First-principles data

The $\mathrm{F_{O}}$ defect in wurtzite BeO (space group P6$_{3}$mc, no. 186) (charge +1, atom: O with 4 Be at 1.58 to 1.68 Å, 2.7 Å from the defect) was studied in r2SCAN meta-GGA, where its ground-state q$_{Bader}$(O) equals -1.72 e and its Bader charge difference Δq of O (defective minus pristine crystal) equals 0.00 e.